Q: What does r2SCAN meta-GGA give for triclinic BiGeSb3SiZn2 (P1)?
A: The ΔH_f is 0.01 eV/atom.

Task: estimate the GGA-PBEsol result for tetragonal PtZn3 (P4/mmm).
Answer: ΔH_f -0.25 eV/atom

Q: What does GGA-PBEsol give for tetragonal LaNRu2Si2 (I4/mmm)?
A: The ΔH_f is -0.95 eV/atom.

Task: estimate the GGA-PBEsol result for monoclinic Mo3S2SeTe3 (Cm) (remark: doubtful: it includes the strain energy of another functional's geometry).
Answer: ΔH_f -0.58 eV/atom

Q: What does GGA-PBEsol give for tetragonal HNa2RbTe (P4/mmm)?
A: The ΔH_f is -0.57 eV/atom.

Task: estimate the HSE06 hybrid DFT result for trigonal SSe2TeTi2 (P3m1) (remark: doubtful: it includes the strain energy of another functional's geometry).
Answer: ΔH_f -1.21 eV/atom

Q: What does GGA-PBEsol give for SrZrAs2O8 (C2/m)?
A: The ΔH_f is -2.22 eV/atom.

Q: What does HSE06 hybrid DFT give for orthorhombic B2PdTi2 (Cmmm)?
A: The ΔH_f is -0.92 eV/atom.

Q: What does RPA@r2SCAN give for tetragonal Ag2BaPb2 (I4/mmm) (remark: doubtful: it includes the strain energy of another functional's geometry)?
A: The ΔH_f is -0.28 eV/atom.

Task: estimate the r2SCAN+SOC result for YScZn2Ga2 (P-3m1).
Answer: ΔH_f -0.64 eV/atom

Task: estimate the r2SCAN meta-GGA result for CuMgPtSb (F-43m).
Answer: ΔH_f -0.27 eV/atom

Q: What does GGA-PBEsol give for trigonal Cu2Ga2MgZn (P-3m1)?
A: The ΔH_f is -0.08 eV/atom.